Calculated properties

mono-H-terminated Ge(100)-(2×1) (one H bonded to each dimer atom) following adsorption of 4.7 HCl per nm², surface unit cell of 1.28 nm² by r2SCAN+rVV10 (remark: a rebuilt layer, which a real surface needn't reach) -> ⟨q_Bader⟩, added Cl, CN_Ge = 1 -0.56 e, mean Cl-Ge bond length for added chlorine bonded to 1 Ge 2.177 Å
w-AlN, aluminum–nitrogen divacancy, spin-polarized, total moment 0 μB at charge state 0 and 1 μB at charge state -1 by HSE (remark: a lower electronic state was found; such values missed their lab check) -> energy released on relaxing charge state 0 from the equilibrium geometry of charge state -1 to its own 1.22 eV, Huang–Rhys S of the final charge state 0 after a vertical transition at the geometry of charge state -1 35, ħΩ (charge 0, 0/-1 configuration coordinate) 31 meV, energy released on relaxing charge state -1 from the equilibrium geometry of charge state 0 to its own 1.44 eV, Huang–Rhys S of the final charge state -1 after a vertical transition at the geometry of charge state 0 37, ħΩ (charge -1, 0/-1 configuration coordinate) 35 meV
V_N–2F complex near the interface of Si3N4 on the polar GaN faces, 1.4 Å deep in GaN, interface 1, Ga-face (0001) GaN/Si3N4 by HSE (remark: one site in one model; a lower state of another sort isn't counted; the defect moves or rebonds away from this site; not checked against measurements) -> passivation energy gain relative to 2 free F atoms (positive = bound), for charge -1 both with and without the added atoms 8.69 eV, binding energy vs. 2 free F atoms (bound if > 0), Fermi energy at the conduction-band minimum of GaN 8.69 eV
the reaction Ru(acac)2(CO)2* + O* → Ru(acac)(CO)2* + CH3C(O)2CHC(CH3)O* on Ru(0001) precovered with 7.5 O per nm², 1.59 nm² cell, acac: acetylacetonate by harmonic transition-state theory on rev-vdW-DF2 (remark: this method missed its lab check on clean surfaces' barriers; the barrier may be too low, as DFT didn't follow the whole path; DFT didn't follow the whole path; may be too fast, as any rise to the separated fragments isn't counted) -> log10 of the site-normalized forward rate constant in s⁻¹ at unit coverages, 200 °C -11.6, log10 of the site-normalized forward rate constant in s⁻¹ at unit coverages, 300 °C -7.3, log10 of the site-normalized forward rate constant in s⁻¹ at unit coverages, 400 °C -4.3
the reaction CH3F* → CH3* + F* on Co/Si-terminated CoSi2(110) by r2SCAN+rVV10//rev-vdW-DF2 (remark: not checked against measurements) -> reaction energy for separately adsorbed reactants and products -2.01 eV
initially bare tetragonal SrTiO3(001), TiO2-ended, after replacing 0.8 O per nm² by 2 Cl each, reaction O(surface) + 2 HCl(g) → 2 Cl(surface) + H2O(g), 1.21 nm² cell by (RPA+rSE)@PBEsol//r2SCAN+rVV10 (remark: not checked against measurements; rSE may overbind here) -> avg. reaction energy, zero to current coverage -1.69 eV
aqueous species Co(CH2N5)(CH3N5)(OH)(H2O)3⁺, octahedral, singlet, ligand bound by 2 ring N, protonated at ring N; ligand, in any protonation state: 5-aminotetrazolate by ωB97M-V/SMD//B3LYP-D4 with no outer waters -> IAO net charge q(Co) 1.40 e, CH2N5 ligand charge (IAO) -0.59 e, CH3N5 ligand charge (IAO) 0.26 e, average IAO charge per water ligand 0.16 e, IAO partial charge of the OH ligand -0.53 e, IAO partial charge of the most positively charged hydrogen atom 0.446 e
amorphous In-Zn oxide (In:Zn = 2:1), O atom (bonded to 3 In and 1 Zn; to 3 In without the defect; 2.37 Å from the defect) at an O vacancy holding one H (charge +1; as H on metal; the missing O was bonded to 2 In and 1 Zn; nearest metals Zn at 1.8 Å, In at 2.1 Å, In at 2.6 Å, In at 3.7 Å and Zn at 3.8 Å) by r²SCAN (remark: not checked against measurements; a learned potential made the glass; includes a lasting rearrangement of the glass; without the cell's charged background, about 0.2 eV higher per unit of positive charge; with the core hole its sign may differ) -> ΔEB(O 1s, initial state) with respect to the pristine-film O average 0.04 eV, ΔEB(O 1s, initial state) with respect to the same site in the defect-free cell 0.44 eV
a-InGaZnO (In:Ga:Zn = 2:3:1), O atom (bonded to 1 In and 2 Ga; 3.27 Å from the defect) at an O vacancy (charge 0; the missing O was bonded to 2 Ga and 1 Zn; nearest metals Ga at 0.9 Å, Ga at 2.0 Å, Zn at 2.2 Å, Zn at 2.9 Å and Ga at 3.2 Å) by r²SCAN (remark: such values missed their lab check; a learned potential made the glass; includes a lasting rearrangement of the glass) -> ¹⁷O quadrupolar coupling constant C_Q 4.72 MHz, η (EFG) 0.16
excess W atom in non-crystalline Ta2N, largest interstitial voids as initial sites, relaxed, arithmetic mean over sites by RPBE on r2SCAN geometries (remark: the same calculation in r2SCAN missed its lab check; a learned potential made the glass; the glass settled further at some sites; a lower path may be missing; an estimate, as the glass settled further at some sites; single hops understate the barrier to diffusion) -> solution energy at the transition state of the lowest-barrier hop (bulk W reference) 2.62 eV
clean (100) surface of MgO, ligand transfer O* + SiF4 → O-SiF3* + F*, which hands F to a top Mg atom (originally bonded to 5 O), surface unit cell of 1.41 nm² by ωB97M-V//r2SCAN+rVV10 (remark: not checked against measurements; includes a rearrangement of the surface) -> energy of the product relative to the separated reactants 0.15 eV
a-SiO2 with free OH at 1.4 per nm², reaction Si* + HCOOH(g) → Si(HCOO)* + H* (on O) at a top Si atom (originally bonded to 4 O), surface unit cell of 1.45 nm² by RPBE//r2SCAN+rVV10 (remark: not checked against measurements; a state may be metastable; one patch of a glass that a learned potential made; the site is in a strained three-membered ring; the surface is metastable, as it has a lower form) -> ligand uptake energy (negative = exothermic) -0.82 eV
RuHF4 adsorbed on Al/Ru-terminated RuAl(110) by optB88-vdW//rev-vdW-DF2 (remark: the same calculation in rev-vdW-DF2 missed its lab check) -> energy of formation from Ru(s), HF(g) and H2(g) -1.49 eV
a-InGaZnO (In:Ga:Zn = 2:1:3), Ga atom (bonded to 4 O; 3.06 Å from the defect) at interstitial H (charge -1; as a hydroxyl; nearest metals Zn at 2.3 Å, Zn at 2.4 Å, Zn at 2.5 Å, Zn at 2.6 Å and In at 2.8 Å) by r²SCAN (remark: not checked against measurements; a learned potential made the glass; metals trap two of the electrons, and in HSE06 such forms are almost never as stable as charge +1; includes a lasting rearrangement of the glass; without the cell's charged background, about 0.2 eV higher per unit of positive charge; with the core hole its sign may differ) -> ΔEB(Ga 1s, initial state) with respect to the pristine-film Ga average -0.07 eV, ΔEB(Ga 1s, initial state) with respect to the same site in the defect-free cell -0.10 eV
a-InGaZnO (In:Ga:Zn = 3:1:2), O atom (bonded to 2 In and 2 Zn; 2.97 Å from the defect) at interstitial H (charge -1; as a hydroxyl; nearest metals In at 2.5 Å, In at 2.6 Å, Zn at 2.6 Å, Zn at 2.7 Å and Zn at 2.7 Å) by HSE06 on r2SCAN geometries (remark: such values missed their lab check; a learned potential made the glass; metals trap two of the electrons, and in HSE06 such forms are almost never as stable as charge +1; includes a lasting rearrangement of the glass) -> ¹⁷O quadrupolar coupling constant C_Q -2.85 MHz
interstitial Cl in amorphous In-Ga oxide (In:Ga = 1:2), at a site where it rests at charge -1 as a chloride ion, with Cl bonded to In at 2.56 Å, In at 2.56 Å, In at 2.73 Å, Fermi level at the conduction band minimum, against ½Cl2 by r²SCAN (remark: a learned potential made the glass; not checked against measurements; one site in one model; includes a lasting rearrangement of the glass) -> E_form, charge state -1 -0.58 eV
amorphous In-Ga-O with In:Ga = 1:1, Ga atom (bonded to 5 O; 3.83 Å from the defect) at an O vacancy (charge 0; the missing O was bonded to 2 In and 2 Ga; nearest metals In at 2.0 Å, Ga at 2.0 Å, Ga at 2.4 Å, In at 2.9 Å and In at 3.4 Å) by r²SCAN (remark: such values missed their lab check; a learned potential made the glass) -> ⁷¹Ga QCC (C_Q) 10.7 MHz, η (EFG) 0.39
a single Sn adatom at a close-packed step of Nb(110) by transition-state theory on PBEsol (remark: the same calculation in r2SCAN+rVV10 missed its lab check on barriers; the prefactor is assumed, and may be tenfold off) -> step-down rate per path via exchange with a step-edge atom at 25 °C 1700 s⁻¹, step-down rate per path via exchange with a step-edge atom at 100 °C 110000 s⁻¹, step-down rate per path via exchange with a step-edge atom at 250 °C 1.2e+07 s⁻¹, step-down rate per path via exchange with a step-edge atom at 400 °C 1.6e+08 s⁻¹
N vacancy close to the GaN(0001)/HfO2 interface, d = 6.2 Å from interface 2 into GaN, (000-1) N-face of GaN abutting HfO2, NN: 4 Ga by HSE (remark: one site in one model; a metastable level; this method missed its lab check; includes rebonding) -> optical (vertical) defect level for charge +3 → +2, referenced to the valence band edge of GaN 1.67 eV, structural relaxation energy after vertical charging, q = +3 to q = +2 1.01 eV, optical (vertical) defect level for charge +2 → +3, referenced to the valence band edge of GaN -0.26 eV, structural relaxation energy after vertical charging, q = +2 to q = +3 0.91 eV, mass-weighted atomic displacement on charge capture or emission, ΔQ (+3/+2) 6.0 amu^½ Å
GaAlSb2 (P-4m2, No. 115), Mn in an interstitial position, ordered phase of the alloy by r2SCAN+rVV10 -> QTAIM charge of the Mn atom with the defect in the +2 charge state 0.85 e, QTAIM charge of the Mn atom with the defect in the +1 charge state 0.66 e, QTAIM charge of the Mn atom with the defect in the 0 charge state 0.54 e
reaction Si3H8* → SiH3SiH2* + SiH3* on Ni/Si-terminated NiSi(111) precovered with 1.9 Me-amd per nm², 1.54 nm² cell, Me-amd: N,N'-dimethylacetamidinate by r2SCAN+rVV10//rev-vdW-DF2 (remark: not checked against measurements; the layer rearranges into a higher form than its reference, and a lower one may exist; an adsorbed state may be short-lived; it may split as it lands; the search may have missed a lower arrangement of the layer) -> reaction energy for separately adsorbed reactants and products -1.33 eV
bare Cu2O(111), Ga atom (in C4H10Ga; bonded to 2 C, and to 2 O of the surface) of reacted GaEt3 (split into C4H10Ga (on O) and C2H5CuO (with CuO from the slab, with no bond to the surface)), coverage 0.81 per nm² by r2SCAN ΔSCF on r2SCAN+rVV10 geometries (remark: not checked against measurements; another termination may be more stable; the surface is metastable, as it has a lower form; includes a rearrangement of the slab; other products may be lower) -> Ga 2p3/2 core-level shift (CLS) vs. gas-phase TEGa Ga bonded to 3 C -0.86 eV, initial-state part of the Ga 2p3/2 shift (relative to Ga bonded to 3 C in gaseous GaEt3) 0.49 eV, final-state (screening) part of the Ga 2p3/2 shift (relative to Ga bonded to 3 C in gaseous GaEt3) -1.35 eV
zero-bias MIM junction of FE Hf0.5Zr0.5O2(001) (Pca2_1) with Mo(110) on both sides, 8 cation planes thick, ordered alloy, bcc Mo strained to fit the film, abrupt single-domain model, polarization counted from cubic fluorite, with Mg in place of all the outermost cations and 1 O removed for each outermost cation at its top interface, polarized toward the top interface by r2SCAN+rVV10 (remark: not checked against measurements; the film became distorted at an interface) -> out-of-plane polarisation at the film centre normalised to the bulk value 110 %
first transition state in the aqueous oxidation of the Si-H bond of SiH2(OH)-H by HO2⁻, 3 further explicit waters, etchant at 1 mol/L, multistep oxidation; at this point: Si-O forms by B3LYP-D4/C-PCM -> Si–H(leaving group) distance 1.484 Å, absolute value of the imaginary frequency 88 cm^-1, Si···O distance for the bond being formed 2.478 Å, entering group–reaction centre–leaving group angle 75 deg
non-crystalline InGaZnO4 formed by cooling at 3 kelvin per picosecond, Zn atom (bonded to 4 O at 1.91 to 2.07 Å), pristine structure from quench run 6 by LAK on r2SCAN geometries (remark: such values missed their lab check; a learned potential made the glass) -> ⁶⁷Zn quadrupolar coupling constant C_Q -24.3 MHz
amorphous In-Ga oxide (In:Ga = 2:1), O atom (bonded to 3 In and 1 Ga; 2.79 Å from the defect) at an O vacancy holding one H (charge +1; as H on metal; the missing O was bonded to 2 In and 1 Ga; nearest metals Ga at 1.9 Å, In at 2.1 Å, In at 2.2 Å, In at 3.4 Å and In at 3.6 Å) by HSE06 on r2SCAN geometries (remark: such values missed their lab check; a learned potential made the glass) -> ¹⁷O quadrupolar coupling constant C_Q -2.83 MHz
rutile GeO2 (P42/mnm) with Zr at 2.08% of the Ge positions and a dopant density of 7.5 × 10²⁰ /cm³, neutral dopants in a periodic supercell, undoped r2SCAN lattice parameters, without SOC by LAK on r2SCAN geometries (remark: not checked against measurements) -> doping-induced valence band edge shift (aligned at the host cores) -0.005 eV, unfolded weight at the valence band edge Ev 99 %, Zr character of the VBM 0.0 %, ΔE_CBM (doped minus undoped, host cores aligned) 0.114 eV, Bloch character retained by the conduction band edge 96 %, Zr character at the bottom of the conduction band 0.2 %
[Cu(C4H5NO4)(H2O)2](aq) + e⁻ ⇌ [Cu(C4H5NO4)(H2O)]⁻(aq) + H2O, ligand, in any protonation state: L-aspartate by LC-ωPBE-D3(BJ)/SMD//B3LYP-D4 with no outer waters and a literature proton hydration energy (remark: the same calculation in ωB97M-V/SMD missed its lab check; the method's mean absolute error on like measurements is 0.44 V) -> standard electrode potential relative to the standard hydrogen electrode (SHE) 0.23 V
θ-TaN(0001), with a full layer of NH in the places of the next N, reaction N-H* + Hf(NMe2)4 → N-Hf(NMe2)3* + HNMe2 (first ligand exchange), 0.89 nm² cell by r2SCAN+rVV10 (remark: not checked against measurements; its electronic state is in doubt) -> E_ads of the unreacted molecule (negative = bound) -1.03 eV, reaction energy ΔE, separated reactants → separated products -1.29 eV, E(separated products, best site found) − E(separated reactants) -1.43 eV, reaction energy excluding product desorption (separated reactants to adsorbed products) -1.06 eV
a-InGaZnO (In:Ga:Zn = 3:2:1), O atom (bonded to 2 In and 2 Ga; 2.82 Å from the defect) at an O vacancy holding two H (charge 0; as two H on metals; the missing O was bonded to 2 In, 1 Ga and 1 Zn; nearest metals Zn at 1.7 Å, Ga at 2.0 Å, In at 2.8 Å, In at 2.8 Å and In at 3.2 Å) by r²SCAN (remark: not checked against measurements; a learned potential made the glass; includes a lasting rearrangement of the glass; with the core hole its sign may differ) -> ΔEB(O 1s, initial state) with respect to the pristine-film O average -0.32 eV, ΔEB(O 1s, initial state) with respect to the same site in the defect-free cell -0.20 eV
pristine (-111) facet of m-ZrO2, C atom (bonded to 2 F and C, and to O of the surface) of intact adsorbed hexafluorobutadiene, coverage 0.75 × 10¹⁴ cm⁻² by r2SCAN ΔSCF on r2SCAN+rVV10 geometries (remark: its lab check passed, but had no case like this; at best metastable, as a reacted form is lower) -> C 1s BE (vs. E_vac of the adsorbate-free surface, one-point calibration to experiment) 295.87 eV
reactant complex of the gas-phase protolysis TaH3Cp2 + HBr → TaH2Cp2Br + H2, singlet spin state by ωB97X-D3(BJ) -> S − ΣS(free reactants) at 298 K, 1 bar -134.9 J/(mol K), total Hirshfeld charge of the reactant 1 fragment 0.10 e